First-principles data

intermetallic AuAg9In2 [P4/mmm], neutral vacant Ag site (Va_Ag) (site 1 of 4), 24-atom supercell
functional: GGA-PBEsol
DOS near EF (about ±0.4 eV): 0.295 states/eV per atom

Sn3TiS4Te3Se [Cm]
functional: GGA-PBEsol
DOS near EF (about ±0.4 eV): 0.365 states/eV per atom
mixing enthalpy with respect to C2/m TiSn3S4Te4 and C2/m TiSn3S4Se4: 6.905 meV/atom

TaWMoN3 (tantalum tungsten molybdenum nitride) [R3], neutral Mo on the Ta site (Mo_Ta), 24-atom supercell
functional: GGA-PBE
DOS near EF (about ±0.4 eV): 0.493 states/eV per atom

SnTiS2Se2 [P2/m]
functional: PBE+D3(BJ)
DOS near EF (about ±0.4 eV): 0.295 states/eV per atom